PBEsol run on O3SrTi (Pm-3m, #221), in the SrSnO3 lattice (remark: doubtful) finished: orientationally averaged effective hole mass (harmonic average) = 1.242 m₀
PBE run on NiPd2PtSi4 (Pm, #6) (remark: doubtful: it includes the strain energy of another functional's geometry) finished: enthalpy of formation = -0.5 eV per atom
r²SCAN run on AlB3N3P (Imm2, #44) finished: orientationally averaged effective hole mass (harmonic average) = 0.558 m₀
MACE-MPA-0 (machine-learned potential) run on Ru2TaW (Pmmm, #47) finished: wavenumber of the lowest-lying optical phonon at the Brillouin zone centre (negative if imaginary) = 67.12 1/cm
r²SCAN run on PdNiGe2 (Pmn21) finished: unit-cell edge length a = 3.523 Å, length of lattice vector b = 5.553 Å, lattice constant c = 6.056 Å, theoretical density = 8.700 g/cm3, nearest-neighbor distance averaged over all atoms = 2.413 Å, minimum distance from Pd to its nearest neighbors = 2.402 Å
PBEsol run on Au2Sn (P63/mmc, #194) finished: theoretical density = 14.36 g/cm3, nearest-neighbor distance averaged over all atoms = 2.825 Å, unit-cell edge length a = 4.923 Å, lattice constant c = 5.649 Å, ⟨d⟩ from the Sn site to its 11 NNs = 3.020 Å
PBE run on CCr3Fe2Ni (Fd-3m, #227) finished: maximum atom-resolved spin moment = 1.960 Bohr magnetons
PBE run on CsCl-type RhIn (Pm-3m) finished: electronic density of states near the Fermi level (within about 0.2 eV) = 0.575 states/eV per atom, direction-averaged Drude plasma frequency = 4.816 eV, orientation-averaged ρλ product = 12.14 10⁻¹⁶ Ω m²